formula & theory & remark & E^f[D^0] with O2(g) as the reservoir [eV] \\
\hline
single O adatom on 4% biaxially tensile-strained freestanding monolayer 2H-MoS2 & rev-vdW-DF2 & not checked against measurements & -0.66 \\
O-site vacancy in a freestanding two-dimensional BiOCl monolayer & rev-vdW-DF2 & not checked against measurements & 3.96 \\